Simulation summary

neodymium-doped HfO2 in the polar Pca2_1 phase, Nd on 6.25% of cation sites with compensating V_O on 1.56% of O sites, stress-free, one Hf30Nd2O63 SQS, monodomain, 1 = long axis, 3 = polarization direction with fluorite as the nonpolar reference; r2SCAN+rVV10; electronic (clamped-ion) part of the piezoelectric coefficient e33 0.58 C m⁻²; internal-strain term of e33 -2.07 C m⁻²; frozen-ion elastic constant C33 439 GPa
wurtzite AlN with Sr on 12.5% of the cation sites and Ti on 12.5% of the cation sites, stress-free, one quasi-random Al36Sr6Ti6N48 cell, single domain; r2SCAN+rVV10; electronic (clamped-ion) part of the piezoelectric coefficient e33 -0.57 C m⁻²; internal-strain term of e33 1.83 C m⁻²; frozen-ion elastic constant C33 399 GPa
wurtzite-type Al0.83Sc0.17N with indium substituted on 4.17% of the cation sites, single-domain, fully relaxed Al38Sc8In2N48 supercell, one special quasi-random structure; r2SCAN+rVV10; electronic (clamped-ion) part of the piezoelectric coefficient e33 -0.52 C m⁻²; internal-strain term of e33 2.36 C m⁻²; frozen-ion elastic constant C33 411 GPa
wurtzite-type AlN with scandium substituted on 41.7% of the cation sites, (0001) thin film under +3% biaxial strain, one quasirandom Al28Sc20N48 supercell, monodomain state; r2SCAN+rVV10 (remark: functionals disagree widely); electronic (clamped-ion) part of the piezoelectric coefficient e33 -0.18 C m⁻²; internal-strain term of e33 4.63 C m⁻²
wurtzite AlN doped with Zr (6.25% of cation sites), charge-compensated by cation vacancies (2.08% of cation sites), (0001) thin film under +3% biaxial strain, one quasirandom Al44Zr3N48 supercell, monodomain state; r2SCAN+rVV10; electronic (clamped-ion) part of the piezoelectric coefficient e33 -0.24 C m⁻²; internal-strain term of e33 3.00 C m⁻²; frozen-ion elastic constant C33 390 GPa
wurtzite-type GaN with lutetium substituted on 8.33% of the cation sites, single-domain, fully relaxed Ga44Lu4N48 supercell, one special quasi-random structure; r2SCAN+rVV10; electronic (clamped-ion) part of the piezoelectric coefficient e33 -0.86 C m⁻²; internal-strain term of e33 1.90 C m⁻²; frozen-ion elastic constant C33 431 GPa
polar orthorhombic ZrO2 (space group 29) with a cation-site Ge fraction of 6.25%, (111) film with εxx = εyy = -2% in the film plane, one quasirandom Zr30Ge2O64 supercell, monodomain, index 1 for the long axis, index 3 for the polarization direction relative to fluorite; r2SCAN+rVV10; electronic (clamped-ion) part of the piezoelectric coefficient e33 0.60 C m⁻²; internal-strain term of e33 -3.57 C m⁻²; frozen-ion elastic constant C33 458 GPa
Al–Ge co-doped polar o-phase Hf0.5Zr0.5O2 (Pca2_1) with Al on 12.5% and Ge on 6.25% of cation sites, compensated by vacancies on 3.12% of O sites, stress-free, one Hf13Zr13Al4Ge2O62 SQS, monodomain, 1 = long axis, 3 = polarization direction with fluorite as the nonpolar reference; r2SCAN+rVV10 (remark: the polar phase is strongly distorted); electronic (clamped-ion) part of the piezoelectric coefficient e33 0.39 C m⁻²; internal-strain term of e33 -2.10 C m⁻²; frozen-ion elastic constant C33 426 GPa
wurtzite AlN with Li on 12.5% of the cation sites and Ta on 12.5% of the cation sites, stress-free, one quasi-random Al36Li6Ta6N48 cell, single domain; r2SCAN+rVV10 (remark: the gap is narrow, which makes responses unsure); electronic (clamped-ion) part of the piezoelectric coefficient e33 -0.29 C m⁻²; internal-strain term of e33 2.26 C m⁻²; frozen-ion elastic constant C33 412 GPa
ZrO2:(Al,V) in the polar Pca2₁ phase, on 9.38% and 9.38% of cation sites respectively, stress-free, one Zr26Al3V3O64 SQS, monodomain, 1 = long axis, 3 = polarization direction with fluorite as the nonpolar reference; r2SCAN+rVV10 (remark: the polar phase is strongly distorted; functionals disagree widely); electronic (clamped-ion) part of the piezoelectric coefficient e33 0.48 C m⁻²; internal-strain term of e33 -1.49 C m⁻²
ZrO2:(Y,V) in the polar Pca2₁ phase, on 9.38% and 9.38% of cation sites respectively, stress-free, one Zr26Y3V3O64 SQS, monodomain, 1 = long axis, 3 = polarization direction with fluorite as the nonpolar reference; r2SCAN+rVV10 (remark: the polar phase is strongly distorted; functionals disagree widely); electronic (clamped-ion) part of the piezoelectric coefficient e33 0.50 C m⁻²; internal-strain term of e33 -2.47 C m⁻²
barium-doped HfO2 in the polar Pca2_1 phase, Ba on 3.12% of cation sites with compensating V_O on 1.56% of O sites, (001) film with εxx = εyy = 0% in the film plane, one quasirandom Hf31BaO63 supercell, monodomain, index 1 for the long axis, index 3 for the polarization direction relative to fluorite; r2SCAN+rVV10; electronic (clamped-ion) part of the piezoelectric coefficient e33 0.58 C m⁻²; internal-strain term of e33 -1.99 C m⁻²; frozen-ion elastic constant C33 438 GPa
wurtzite-type ZnO with magnesium substituted on 41.7% of the cation sites, single-domain, fully relaxed Zn28Mg20O48 supercell, one special quasi-random structure; r2SCAN+rVV10; electronic (clamped-ion) part of the piezoelectric coefficient e33 -0.44 C m⁻²; internal-strain term of e33 1.93 C m⁻²; frozen-ion elastic constant C33 288 GPa
ZrO2:(Al,Ta) in the polar Pca2₁ phase, on 3.12% and 3.12% of cation sites respectively, stress-free, one Zr30AlTaO64 SQS, monodomain, 1 = long axis, 3 = polarization direction with fluorite as the nonpolar reference; r2SCAN+rVV10; electronic (clamped-ion) part of the piezoelectric coefficient e33 0.64 C m⁻²; internal-strain term of e33 -2.42 C m⁻²; frozen-ion elastic constant C33 431 GPa
wurtzite AlN doped with Ge (6.25% of cation sites), charge-compensated by cation vacancies (2.08% of cation sites), single-domain, fully relaxed Al44Ge3N48 supercell, one special quasi-random structure; r2SCAN+rVV10; electronic (clamped-ion) part of the piezoelectric coefficient e33 -0.44 C m⁻²; internal-strain term of e33 2.00 C m⁻²; frozen-ion elastic constant C33 470 GPa
calcium-doped ZrO2 in the polar Pca2_1 phase, Ca on 3.12% of cation sites with compensating V_O on 1.56% of O sites, (001) film with εxx = εyy = 0% in the film plane, one quasirandom Zr31CaO63 supercell, monodomain, index 1 for the long axis, index 3 for the polarization direction relative to fluorite; r2SCAN+rVV10; electronic (clamped-ion) part of the piezoelectric coefficient e33 0.61 C m⁻²; internal-strain term of e33 -2.10 C m⁻²; frozen-ion elastic constant C33 415 GPa
Be-substituted wurtzite Al0.75Sc0.25N, 6.25% on cation sites, with 2.08% of N sites vacant to compensate, single-domain, fully relaxed Al33Sc12Be3N47 supercell, one special quasi-random structure; r2SCAN+rVV10; electronic (clamped-ion) part of the piezoelectric coefficient e33 -0.50 C m⁻²; internal-strain term of e33 2.59 C m⁻²; frozen-ion elastic constant C33 383 GPa
Zn/Si co-substituted wurtzite GaN with cation-site fractions of 16.7% Zn and 16.7% Si, (0001) thin film under +2% biaxial strain, one quasirandom Ga32Zn8Si8N48 supercell, monodomain state; r2SCAN+rVV10; electronic (clamped-ion) part of the piezoelectric coefficient e33 -0.76 C m⁻²; internal-strain term of e33 1.77 C m⁻²; frozen-ion elastic constant C33 450 GPa
Hf0.5Zr0.5O2:(Al,Ta) in the polar Pca2₁ phase, on 3.12% and 3.12% of cation sites respectively, stress-free, one Hf15Zr15AlTaO64 SQS, monodomain, 1 = long axis, 3 = polarization direction with fluorite as the nonpolar reference; r2SCAN+rVV10; electronic (clamped-ion) part of the piezoelectric coefficient e33 0.62 C m⁻²; internal-strain term of e33 -2.23 C m⁻²; frozen-ion elastic constant C33 444 GPa
wurtzite Al0.67Sc0.33N doped with Ti (12.5% of cation sites), charge-compensated by cation vacancies (4.17% of cation sites), single-domain, fully relaxed Al24Sc16Ti6N48 supercell, one special quasi-random structure; r2SCAN+rVV10; electronic (clamped-ion) part of the piezoelectric coefficient e33 -0.37 C m⁻²; internal-strain term of e33 3.95 C m⁻²; frozen-ion elastic constant C33 336 GPa
Mg/Hf co-substituted wurtzite AlN with cation-site fractions of 8.33% Mg and 8.33% Hf, (0001) thin film under -2% biaxial strain, one quasirandom Al40Mg4Hf4N48 supercell, monodomain state; r2SCAN+rVV10; electronic (clamped-ion) part of the piezoelectric coefficient e33 -0.54 C m⁻²; internal-strain term of e33 2.02 C m⁻²; frozen-ion elastic constant C33 470 GPa
Mg/Zr co-substituted wurtzite AlN with cation-site fractions of 8.33% Mg and 8.33% Zr, (0001) thin film under -3% biaxial strain, one quasirandom Al40Mg4Zr4N48 supercell, monodomain state; r2SCAN+rVV10; electronic (clamped-ion) part of the piezoelectric coefficient e33 -0.62 C m⁻²; internal-strain term of e33 1.91 C m⁻²; frozen-ion elastic constant C33 486 GPa
wurtzite AlN with Ca on 16.7% of the cation sites and V on 8.33% of the cation sites, stress-free, one quasi-random Al36Ca8V4N48 cell, single domain; r2SCAN+rVV10; electronic (clamped-ion) part of the piezoelectric coefficient e33 -0.52 C m⁻²; internal-strain term of e33 2.00 C m⁻²; frozen-ion elastic constant C33 397 GPa
aluminum-doped HfO2 in the polar Pca2_1 phase, Al on 6.25% of cation sites with compensating V_O on 1.56% of O sites, (111) film with εxx = εyy = -2% in the film plane, one quasirandom Hf30Al2O63 supercell, monodomain, index 1 for the long axis, index 3 for the polarization direction relative to fluorite; r2SCAN+rVV10 (remark: the polar phase is strongly distorted); electronic (clamped-ion) part of the piezoelectric coefficient e33 0.47 C m⁻²; internal-strain term of e33 -1.65 C m⁻²; frozen-ion elastic constant C33 491 GPa
wurtzite AlN with Gd on 8.33% of the cation sites, (0001) film at +1% biaxial strain, one quasi-random Al44Gd4N48 cell, single domain; r2SCAN+rVV10; electronic (clamped-ion) part of the piezoelectric coefficient e33 -0.43 C m⁻²; internal-strain term of e33 2.24 C m⁻²; frozen-ion elastic constant C33 421 GPa
wurtzite GaN with Sc on 8.33% of the cation sites, (0001) film at +3% biaxial strain, one quasi-random Ga44Sc4N48 cell, single domain; r2SCAN+rVV10; electronic (clamped-ion) part of the piezoelectric coefficient e33 -0.75 C m⁻²; internal-strain term of e33 2.27 C m⁻²; frozen-ion elastic constant C33 393 GPa
Mg/Mo co-substituted wurtzite GaN with cation-site fractions of 25% Mg and 8.33% Mo, single-domain, fully relaxed Ga32Mg12Mo4N48 supercell, one special quasi-random structure; r2SCAN+rVV10 (remark: the gap is narrow, which makes responses unsure); electronic (clamped-ion) part of the piezoelectric coefficient e33 -0.79 C m⁻²; internal-strain term of e33 1.85 C m⁻²; frozen-ion elastic constant C33 395 GPa
Mg/Ge co-substituted wurtzite AlN with cation-site fractions of 4.17% Mg and 4.17% Ge, single-domain, fully relaxed Al44Mg2Ge2N48 supercell, one special quasi-random structure; r2SCAN+rVV10; electronic (clamped-ion) part of the piezoelectric coefficient e33 -0.43 C m⁻²; internal-strain term of e33 1.92 C m⁻²; frozen-ion elastic constant C33 468 GPa
HfO2:(Al,Ta) in the polar Pca2₁ phase, on 6.25% and 6.25% of cation sites respectively, stress-free, one Hf28Al2Ta2O64 SQS, monodomain, 1 = long axis, 3 = polarization direction with fluorite as the nonpolar reference; r2SCAN+rVV10; electronic (clamped-ion) part of the piezoelectric coefficient e33 0.59 C m⁻²; internal-strain term of e33 -2.16 C m⁻²; frozen-ion elastic constant C33 464 GPa
wurtzite-type AlN with erbium substituted on 16.7% of the cation sites, single-domain, fully relaxed Al40Er8N48 supercell, one special quasi-random structure; r2SCAN+rVV10; electronic (clamped-ion) part of the piezoelectric coefficient e33 -0.49 C m⁻²; internal-strain term of e33 2.29 C m⁻²; frozen-ion elastic constant C33 413 GPa
ZrO2:(Ge,Ti) in the polar Pca2₁ phase, on 3.12% and 3.12% of cation sites respectively, stress-free, one Zr30GeTiO64 SQS, monodomain, 1 = long axis, 3 = polarization direction with fluorite as the nonpolar reference; r2SCAN+rVV10; electronic (clamped-ion) part of the piezoelectric coefficient e33 0.63 C m⁻²; internal-strain term of e33 -2.68 C m⁻²; frozen-ion elastic constant C33 431 GPa
polar orthorhombic HfO2 (space group 29) with a cation-site Ce fraction of 6.25%, (001) film with εxx = εyy = -3% in the film plane, one quasirandom Hf30Ce2O64 supercell, monodomain, index 1 for the long axis, index 3 for the polarization direction relative to fluorite; r2SCAN+rVV10 (remark: functionals disagree widely); electronic (clamped-ion) part of the piezoelectric coefficient e33 0.69 C m⁻²; internal-strain term of e33 -1.29 C m⁻²